First-principles data

| formula | symmetry | system | theory | remark | result |
|---|---|---|---|---|---|
| WMnNi2 | #139 | (100) face, 7.1 Å thick film | DFT (PBEsol) | - | surface energy per unit area 2.9 J/m2 |
| SnGa2O4 | #40 | Cl atom occupying an O lattice site (ClO) (site 1 of 3), on 1 of 24 sublattice sites | WC | doubtful: it includes the strain energy of another functional's geometry | energy of substitution 3.1 eV |
| KNaLiLaI6 | R3 | - | BLYP+D3(BJ) | - | ΔEf -2.0 eV atom⁻¹ |
| Rb2PtH6 | #225 | (110) face, 11.9 Å thick film | r2SCAN meta-GGA | - | ionization energy 5.8 eV |